Al₂CuInO₄ (#187), on the lattice of InCuGa2O4 by HSEsol -> calculated band gap 0.00 eV
tetrataenite (FeNi) by DFT-PBE -> formation energy from the elements -0.06 eV/atom
Cu₂PbS₄Zn (#82) by DFT-PBEsol -> formation energy from the elements -0.39 eV/atom
GaSi (#216) by PET-OMAD-S (machine-learned potential) -> C11 59.91 GPa, C12 64.15 GPa, C44 -21.73 GPa
NiCu3 (R-3m), +2% biaxial strain in the (0001) plane by DFT-PBEsol -> lattice strain perpendicular to the (0001) planes -1.435 %
Al₂GaN₂P (#4), +3% uniaxial strain along [100], other dimensions held by DFT-PBE -> conduction-band effective mass 0.22 m₀
Pb4SnSe3Te2 (Cm) by DFT-r2SCAN (remark: doubtful) -> conduction-band effective mass 0.22 m₀
Ni₂OTe (#156) by DFT-PBEsol -> electronic density of states near the Fermi level (within about 0.2 eV) 0.905 states/eV per atom, ⟨v_F⟩ 3.167 10⁵ m/s
S₄WZr (#187), +2% biaxial strain in the (0001) plane by DFT-r2SCAN (remark: doubtful: the average over energy may be far from the value at the Fermi level itself, and can even change the other way) -> electronic density of states near the Fermi level (within about 0.2 eV) 0.178 states/eV per atom
Mo₂Si₆V (#69) by SevenNet-l3i5 (machine-learned potential) (remark: without LO-TO splitting) -> ω_max(Γ) 449 cm⁻¹
2H-WSe2 (P63/mmc), +2% biaxial strain in the (0001) plane by PBE+D3(BJ) -> ε(0) 13.5; vs experimental value: unstrained WSe2 (P63/mmc): static permittivity 16 (in the basal plane)
Na₂O₄SnZn (#20) by HSE06@PBE -> calculated E_g^dir 3.411 eV